{"compound": "bond cleavage in N2O* yielding NO* and N* on the (0001) facet of Ru after preadsorption of 1.9 C5H4Et per nm²", "system": "1.59 nm² cell", "method": "RPBE//rev-vdW-DF2", "remark": "the clean surface's value is doubtful; the clean surface's cell may differ in width", "energy of the transition state less that on the clean surface, both relative to the gas [eV]": 0.19}